Task: estimate the DFT (r2SCAN) result for the neutral $\mathrm{H_{i}}$ defect in iridium dioxide (space group P4$_2$/mnm) (oxygen-rich, 24 atoms/cell).
Answer: formation energy 0.07 eV

Task: estimate the PET-OMat-S (machine-learned potential) result for MnP-type tungsten phosphide (001) (d$_{slab}$ = 9.3 Å).
Answer: surface formation energy 2.00 J m⁻²

Q: What does DFT (LDA) give for ferrous sulfide (space group P4/nmm)?
A: The average DOS within approximately ±0.4 eV of the Fermi level is 0.602 states/eV per atom.

Task: estimate the DFT-PBEsol result for the neutral $\mathrm{v_{Ga}}$ defect (6-fold site) in alpha-Ga$_4$GeO$_8$ (space group C2/m) (26-atom supercell).
Answer: total spin moment per cell 3 μB and largest local spin magnetic moment μ$_{spin}$ 0.541 μB

Experimentally, Nb (Im-3m) has a mean surface energy of 2.1 J/m² (high temperature, near melting point).
Q: What does DFT (LDA) give for niobium metal (110) (space group Im$\bar{3}$m) (d$_{slab}$ = 4.7 Å) (remark: doubtful: it includes the strain energy of another functional's geometry)?
A: The surface formation energy is 2.41 J m⁻².

Q: What does DFT (r2SCAN) give for bismuth selenobromide (space group Pnma)?
A: The hole eff. mass (directional harmonic avg.) is 1.408 m_e.

Q: What does DFT-PBEsol give for Al$_2$Ti (space group I4$_1$/amd)?
A: The average DOS within approximately ±0.4 eV of the Fermi level is 0.455 states/eV per atom.

Experiment gives AlP (cubic, F-43m) a smallest direct gap of 3.6 eV (4.2 K, at Γ point).
Q: What does DFT-PBEsol give for wurtzite AlP (space group P63mc)?
A: The computed direct gap E$_g$,dir is 2.331 eV.

Task: estimate the DFT-PBEsol result for Sn$_4$CuAu$_3$ (space group P2/m).
Answer: bulk modulus B$_0$ 90 GPa

Task: estimate the DFT (LDA) result for a (10-10) film of Nb2C (about 11 Å thick, with Ta for the outermost Nb).
Answer: work function φ 3.90 eV

Task: estimate the hybrid DFT (HSE06) result for ZnCd$_3$Se$_4$ (space group Pc).
Answer: computed E$_{gap}$ 1.68 eV

Task: estimate the PET-OMat-S (machine-learned potential) result for the neutral $\mathrm{Se_{S}}$ defect (site 3 of 7) in VMo$_3$S$_7$Se (space group Cm) (relative to the pure elements, supercell of 24 atoms) (remark: doubtful: it includes the strain energy of another functional's geometry).
Answer: formation energy 0.45 eV

Q: What does PBE0 give for magnesium germanium arsenide (space group I$\bar{4}$2d)?
A: The computed E$_{gap}$ is 2.17 eV.

Task: estimate the DFT-PBE result for In$_4$Sb$_3$As (space group P$\bar{4}$3m).
Answer: density ρ 5.371 g cm⁻³, nearest-neighbor distance averaged over all atoms 2.779 angstrom, lattice constant a 6.527 angstrom, mean Sb–neighbor distance (4 nearest neighbors) 2.860 angstrom and mean As–neighbor distance (4 nearest neighbors) 2.731 angstrom

Q: What does PET-OMat-S (machine-learned potential) give for the $\mathrm{Zr_{Ti}}$ defect in beta-titanium(III) chloride (space group P6$_3$/mcm) (substituted fraction x = 1/6) (remark: doubtful: it includes the strain energy of another functional's geometry)?
A: The energy of substitution is -0.64 eV.

Task: estimate the MACE-MPA-0 (machine-learned potential) result for the neutral $\mathrm{v_{Te}}$ defect (site 1 of 3) in monoclinic tantalum ditelluride (space group C2/m) (tellurium-rich, 27 atoms/cell) (remark: doubtful: it includes the strain energy of another functional's geometry).
Answer: formation energy 2.05 eV